Computed values

DFT (r2SCAN) gives Cu₂C₂N₂SeO (space group No. 156) an atomic volume of 17.1 Å^3/atom.
DFT (PBEsol) predicts that Ni₂Sc₇Te₂ (space group No. 44) (under uniaxial strain of +3% in the [100] direction) has an atomic volume of 21.0 Å^3/atom.